Simulation summary

r2SCAN+rVV10 run on hydroxylated α-cristobalite SiO2(101) (single silanols, 4.9 OH/nm²), band of the bend of CH bonded to two O (the lower in wavenumber of 2 such; one mode per cell) at the reacting site after the step O-Ru(C5H5)* + HCOOH → O-Ru(O2CH)* + CpH (earlier: RuCp2 binds at O-H and loses Cp as CpH), simulation cell of 1.6 nm² (remark: such values missed their lab check in r2SCAN+rVV10; the product may have lower forms) finished: harmonic vibrational frequency = 997 cm^-1, harmonic vibrational frequency upon H-to-D isotopic substitution = 850 cm^-1
HSE06-D3(BJ) run on β-Si3N4(0001) with 6.0 OH and 6.0 NH per nm², band of the symmetric Hf-Cl stretch of Cl bonded to Hf (one mode per cell) at the reacting site after the step O-H* + HfCl4 → O-HfCl3* + HCl, 1.5 nm² cell (remark: such values missed their lab check in r2SCAN+rVV10; the product may have lower forms; less sure, as it couples to atoms that were held) finished: harmonic vibrational frequency = 374 cm^-1
r2SCAN+rVV10 run on dimerized Si(100) slab (2×1 reconstruction, one terminal H per dimer atom), band of the bend of CH bonded to two C and Hf (mixed with the C-C stretch of CH bonded to two C and Hf; the highest in wavenumber of 6 such; one mode per cell) at the reacting site after the step Si-H* + Hf(MeCp)2Me(OMe) → Si-Hf(MeCp)2(OMe)* + CH4, simulation cell of 1.2 nm² (remark: the product may have lower forms) finished: harmonic vibrational frequency = 1431 cm^-1, harmonic vibrational frequency upon H-to-D isotopic substitution = 1347 cm^-1